Calculations on H_i near SiO2/4H-SiC on the polar (0001) and (0001̄) faces (model 3) (2.0 Å into the amorphous SiO2 from interface 2, the C face, (000-1), of 4H-SiC against SiO2, bonded to 1 C at charge +1, bonded to 1 C at charge -1) with HSE (remark: one site in one model; includes a wider rearrangement of the stack; its rebonding leaves an atom further out short of a bond; the H stays a proton, with its electrons on the stack's own atoms; its depth differs with its charge; this method missed its lab check) yield a Hubbard U of the defect level, U_eff, with q = 0 as the middle charge state of -1.16 eV.